How well do first-principles methods describe Rb2FeF4 (I4/mmm)?

### Néel temperature
| source | value | notes |
|---|---|---|
| r2SCAN+U | 39 K | calculated |
| lab | 56.3 K | K2NiF4 type |